## V4C3As (space group P63/mmc)
r²SCAN results
mean Bader charge on vanadium atoms: 1.48 e
mean Bader charge on carbon atoms: -1.67 e
mean Bader charge on arsenic atoms: -0.90 e

## Mn₂Na₃Cl₈ (space group C2/m)
r²SCAN+U+rVV10 results
mean Bader charge on sodium atoms: 0.87 e
mean Bader charge on manganese atoms: 1.54 e
mean Bader charge on chlorine atoms: -0.71 e